DFT results

According to r²SCAN, an additional atom of tin in hexagonal Ta2AlC [P6_3/mmc] (on an Al site, having kicked out the Al atom) has a magnetic moment on the Sn atom of 0 μB, a V_rel of 17.1 Å^3, a d_min(Sn-Ta) of 2.86 angstrom and a d_min(Sn-Al) of 3.10 angstrom.
At the r²SCAN level, vacancy-assisted tin migration in trigonal Ni2Al3 [P-3m1] (starting from an Sn_Ni–V_Ni pair, whose minimum-energy arrangement puts Sn on the Al sublattice) shows a μ(Sn) at the transition state of 0 μB, a relaxation volume at the saddle point of 17.4 Å^3, a shortest Sn-Ni interatomic distance at the saddle point of 2.67 angstrom and a shortest Sn-Al interatomic distance at the saddle point of 2.77 angstrom.